BeSiN2 [P-4m2] was studied in DFT (r2SCAN), where its net moment equals 0.00 μB per atom.
Within DFT (r2SCAN), Ti9O4N7 [P-3m1] is found to have a net moment of 0.00 μB per atom.
In3SbO7 [P-1] was studied in HSEsol, where its net moment equals 0.00 μB per atom.
Within DFT (r2SCAN), CaHgO2 [P63/mmc] is found to have a net moment of 0.00 μB per atom.
Within DFT (r2SCAN), Sr4ScIrSb2O12 [R-3] is found to have a net moment of 0.00 μB per atom.
CaLuTl2 [P4/mmm] was studied in DFT (r2SCAN), where its net moment equals 0.00 μB per atom.
Co35BO35N [Pm] was studied in r²SCAN+U, where its net moment equals 0.00 μB per atom.
Within DFT (r2SCAN), Ba2Pt4CuSb3 [P-4m2] is found to have a net moment of 0.00 μB per atom.
Ti2AsTe [P-6m2] was studied in DFT (r2SCAN) (remark: the magnetic order is undecided), where its net moment equals 0.00 μB per atom.
Sb6As8Te21 [P31c] was studied in r²SCAN+rVV10, where its net moment equals 0.00 μB per atom.
NbRuBe [Pmma] was studied in DFT (r2SCAN), where its net moment equals 0.00 μB per atom.
KAg23Ni7AuF48 [P-1] was studied in r²SCAN+U (remark: the magnetic order is undecided), where its net moment equals 0.06 μB per atom.
BAs [P6_3mc] was studied in hybrid DFT (HSE06), where its net moment equals 0.00 μB per atom.
Cs3BC7 [C222_1] was studied in r²SCAN+rVV10, where its net moment equals 0.00 μB per atom.
Within hybrid DFT (HSE06), sillimanite (Al2SiO5) is found to have a net moment of 0.00 μB per atom.
Li2SrSiO4 [P3_121] was studied in hybrid DFT (HSE06), where its net moment equals 0.00 μB per atom.